First-principles data

compound; system; functional; remark; initial-state part of the O 1s shift (relative to O bonded to C and Sb in gaseous Sb(OEt)3) [eV]
α-cristobalite SiO2(101) surface with 4.9 single silanol groups per nm²; "O atom (in C5H14OSbSeSi; bonded to C and Sb; accepting an H bond from O) of the adsorbed product of the step O-Sb(OEt)2* + Se(SiMe3)2 → O-Sb(OEt)(Se(SiMe3))* + SiMe3(OEt) (earlier: Sb(OEt)3 binds at O-H and loses OEt as EtOH), adsorption density 0.61 nm⁻²"; r2SCAN ΔSCF on r2SCAN+rVV10 geometries; "not checked against measurements; the product may have lower forms"; 0.98